According to r2SCAN+rVV10, the (0 1 2) face of ordered Sn₀.₅Ge₀.₅S [Pmc2₁, no. 26] has a surface energy σ of 0.40 J m-2.

At the DFT-r2SCAN level, the (3 2 1) face of Hg [Im-3m, no. 229] shows a surface energy σ of 0.24 J m-2.

At the r2SCAN+rVV10 level, the (0 1 2) face of (C₂H₆)(CH₄)(HCl)₂(PCl₂F) [P1, no. 1] shows a surface energy σ of 0.09 J m-2.

At the DFT-r2SCAN level, the (0001) surface of TiTa13C7 [P3] shows a surface energy σ of 3.09 J m-2.

According to DFT-r2SCAN, the (10-12) face of ruthenium sulfide RuS [P6₃/mmc, no. 194] (remark: perhaps lowered by a distortion) has a surface energy σ of 0.67 J m-2.

According to r2SCAN+rVV10, the (3 3 1) face of TaCr₂ intermetallic [Fd-3m, no. 227] (without spin polarization) has a surface energy σ of 4.01 J m-2.

According to DFT-r2SCAN, the (010) surface of PtZn4 [Cm] has a surface energy σ of 1.13 J m-2.

According to r2SCAN+rVV10, the (1 0 0) face of gallium antimonide GaSb has a surface energy σ of 0.88 J m-2.

According to r2SCAN+rVV10, the (1 1 4) face of CuBaSbF [P4/nmm, no. 129] has a surface energy σ of 0.67 J m-2.

According to DFT-r2SCAN, the (0 0 1) face of barium lutetium tantalum sulfide Ba₂LuTaS₆ [P2₁/c, no. 14] (remark: may be polar) has a surface energy σ of 0.58 J m-2.

According to DFT-r2SCAN, the (11-21) face of titanium manganese germanide TiMnGe [P-62m, no. 189] (without spin polarization) has a surface energy σ of 2.21 J m-2.

At the DFT-r2SCAN level, the (01-12) face of Ta₂NaCN₂ [P-3m1, no. 164] shows a surface energy σ of 1.15 J m-2.

At the DFT-r2SCAN level, the (1 0 0) face of zinc beryllium sulfide ZnBeS₂ [Pmm2, no. 25] shows a surface energy σ of 0.57 J m-2.

According to DFT-r2SCAN, the (11-26) surface of AgGa3 [R-3m] (remark: perhaps lowered by a distortion) has a surface energy σ of 0.60 J m-2.

At the DFT-r2SCAN level, the (1 0 1) face of HgCu₂SiTe₂S₂ [C2, no. 5] shows a surface energy σ of 0.34 J m-2.

At the DFT-r2SCAN level, the (001) surface of Be2Mn2Al3Ir5Se16 [P2/m] (remark: may be polar) shows a surface energy σ of 0.78 J m-2.